compound, space group, system, theory, remark, result
SrAuCuGe₂, I4̄m2, -, mBEEF, -, density of states within about 0.2 eV of the Fermi energy 0.311 states/eV per atom
Pt₃Cu(110) slab, P4/mmm, 7.7 Å film, DFT (r2SCAN), -, density of states within about 0.2 eV of the Fermi energy 1.148 states/eV per atom
Mg₂InN, P6₃/mmc, -, MS-B86bl, -, density of states within about 0.2 eV of the Fermi energy 0.265 states/eV per atom
Pt8In, I4/mmm, "(100) surface, 16.8 Å film", DFT-PBEsol, -, density of states within about 0.2 eV of the Fermi energy 1.138 states/eV per atom
Ta₁₀Nb₃(010) slab, P1̄, 10.8 Å film, r2SCAN+SOC, -, density of states within about 0.2 eV of the Fermi energy 1.229 states/eV per atom
Sc₅CN₄, I4/m, -, MVS, -, density of states within about 0.2 eV of the Fermi energy 0.285 states/eV per atom
Nb₈W(110) slab, I4/mmm, 20.8 Å film, DFT-PBEsol, -, density of states within about 0.2 eV of the Fermi energy 1.260 states/eV per atom
FeIr₂Pd, R3m, -, HISS, -, density of states within about 0.2 eV of the Fermi energy 0.423 states/eV per atom; spin polarization ratio near the Fermi energy -32.64 %; largest atomic spin magnetic moment 3.559 Bohr magnetons
RhIn₂(111) slab, Fm3̄m, 7.2 Å film, rMS-RPBEl, -, density of states within about 0.2 eV of the Fermi energy 0.625 states/eV per atom
PtAuGa2, -, "(110) film, about 9 Å thick (on the ordered crystal's own axes), with Zn for the outermost Ga", DFT (r2SCAN), doubtful, density of states within about 0.2 eV of the Fermi energy 0.251 states/eV per atom
InAlTe₃, R3m, "atomically thin sheet, 2 layers", optB86b-vdW, -, density of states within about 0.2 eV of the Fermi energy 0.384 states/eV per atom
Pt₂Sn₅(101̄1) slab, R3̄m, 7.8 Å film, DFT (r2SCAN), doubtful, density of states within about 0.2 eV of the Fermi energy 0.401 states/eV per atom
CaYSeS, R3m, -, DFT (r2SCAN), -, density of states within about 0.2 eV of the Fermi energy 0.349 states/eV per atom; ⟨vF⟩ 6.287 10⁵ m/s
Mg4Rh5Ge, P4/mmm, "(110) surface, 8.6 Å film", vdW-DF3-opt2, -, density of states within about 0.2 eV of the Fermi energy 0.748 states/eV per atom
NiCu5, P-3m1, "(11-20) surface, 7.5 Å film", r2SCAN+rVV10, -, density of states within about 0.2 eV of the Fermi energy 0.442 states/eV per atom; spin polarization ratio near the Fermi energy -18.62 %; largest atomic spin magnetic moment 0.643 Bohr magnetons
CaAu₂Al, R3̄m, -, r2SCAN+D3(BJ)-ATM, -, density of states within about 0.2 eV of the Fermi energy 0.420 states/eV per atom; ⟨vF⟩ 8.435 10⁵ m/s